1. Ti2RhSi2 in P4/mbm: optB88-vdW E_f -0.81 eV atom⁻¹
2. Ca₂NiPdIn₄ in Amm2, orthorhombic: DFT-PBEsol E_f -0.53 eV atom⁻¹
3. Cu₃InSb₂ in I4/mmm, tetragonal: PET-OMat-S (machine-learned potential) E_f 0.15 eV atom⁻¹
4. Ta₄WCr in P4/mmm, tetragonal: PET-OMat-S (machine-learned potential) E_f -0.03 eV atom⁻¹
5. V₂MoTe₆ in C2/m, monoclinic: BEEF-vdW E_f -0.26 eV atom⁻¹
6. Zr2PtS2Se4 in P3m1: r²SCAN+rVV10 E_f -1.25 eV atom⁻¹
7. ScZrRh₂ in Fm-3m, cubic: RPA@r²SCAN E_f -0.89 eV atom⁻¹
8. CaZn₂Ga₂N₄ in Cm, monoclinic: PET-OMat-S (machine-learned potential) E_f -0.37 eV atom⁻¹
9. FeAu3 in Pmmn: DFT-r2SCAN E_f 0.07 eV atom⁻¹
10. HfTiZn in P4/nmm, tetragonal: vdW-DF-cx (remark: doubtful: it includes the strain energy of another functional's geometry) E_f -0.16 eV atom⁻¹
11. Mg₃SnO in Pm-3m, cubic: DFT-HSE06 E_f -1.07 eV atom⁻¹
12. Li2GeSe3 in Imm2: DFT-r2SCAN E_f -0.89 eV atom⁻¹
13. CsRb₂P in Fm-3m, cubic: PET-OMat-S (machine-learned potential) E_f -0.10 eV atom⁻¹
14. Y₂S₂BrI in Pmm2, orthorhombic: rVV10 E_f -2.17 eV atom⁻¹
15. Fe3AlNi2 in P3m1: DFT-PBEsol (remark: doubtful) E_f -0.05 eV atom⁻¹
16. Ga2AsSb in Pmm2: PET-OMAD-S (machine-learned potential) E_f -0.20 eV atom⁻¹
17. Cd₂Sn₂ZnSe₅ in R3m, rhombohedral: optB86b-vdW (remark: doubtful: it includes the strain energy of another functional's geometry) E_f -0.41 eV atom⁻¹
18. Ru4NiPd3P4 in P-43m: SevenNet-0 (machine-learned potential) E_f -0.46 eV atom⁻¹
19. Al₃GaS₄Te₂ in Cm, monoclinic: DFT (LDA) E_f -0.79 eV atom⁻¹
20. Li₂AlGaS₃Se in P1, triclinic: PET-OMat-S+D3(BJ) (machine-learned potential) E_f -1.19 eV atom⁻¹
21. CdZn₃TeSe₃ in Pm, monoclinic: BEEF-vdW E_f -0.62 eV atom⁻¹
22. TaTi₃C₄ in Cmmm, orthorhombic: SCAN+rVV10 E_f -0.99 eV atom⁻¹
23. SrAg₂GeS₂Se₂ in C2, monoclinic: DFT-HSE06 E_f -0.82 eV atom⁻¹
24. LiScNiGe in F-43m: DFT-PBEsol E_f -0.67 eV atom⁻¹
25. MgAuGaSe₃ in Cm, monoclinic: TM (remark: doubtful: it includes the strain energy of another functional's geometry) E_f -0.53 eV atom⁻¹
26. TiRhCu₂ in I4/mmm, tetragonal: PET-OMAD-S (machine-learned potential) E_f -0.41 eV atom⁻¹
27. CaZnSiTe₄ in I-4, tetragonal: AM05 E_f -0.49 eV atom⁻¹
28. BeZn₃S₄ in P-43m, cubic: PET-OMat-S+D3(BJ) (machine-learned potential) E_f -0.93 eV atom⁻¹
29. Ru₁₀SiGe in C2/m, monoclinic: DFT-PBEsol E_f 0.02 eV atom⁻¹
30. Na₂LiAsSe₄ in I-4, tetragonal: PET-OMat-S (machine-learned potential) E_f -0.70 eV atom⁻¹
31. Hf2TaWC4 in Cmmm: DFT-PBEsol E_f -0.66 eV atom⁻¹
32. K₂CdSiS₄ in I-42m, tetragonal: RPA@r²SCAN E_f -1.23 eV atom⁻¹